Computed values

Ba2AlTaO6 in P4/mmm, neutral Ta vacancy, 40-atom cell; DFT (PBE); net magnetic moment of the simulation cell (spin only): 5 Bohr magnetons; maximum spin magnetic moment on a single atom: 0.459 Bohr magnetons
nisbite (nickel diantimonide); r²SCAN+rVV10; average DOS within approximately ±0.2 eV of the Fermi level: 0.400 states/eV per atom